First-principles data

According to r2SCAN+D3(BJ), S8 Sn2 Ta1 W1 in P3m1 has a D_calc of 5.785 g cm⁻³, a mean NN distance of 2.511 Å, a lattice constant a of 3.404 Å, a unit cell dimension c of 24.57 Å and an average Sn-site bond length (6 nearest neighbors) of 2.548 Å.